Computed values

CsBiMgSe3 (space group P2_1/m) by r²SCAN+rVV10 -> centroid of the occupied Se 4p PDOS (E_VBM = 0) -1.59 eV
TlAuBr2 (space group C2/m) by r²SCAN+rVV10 -> centroid of the occupied Br 4p PDOS (E_VBM = 0) -2.44 eV
Cs4GeBr6 (space group R-3c) by r²SCAN+rVV10 -> centroid of the occupied Br 4p PDOS (E_VBM = 0) -1.55 eV
RbCeS2 (space group R-3m) by r²SCAN+rVV10 -> centroid of the occupied S 3p PDOS (E_VBM = 0) -3.02 eV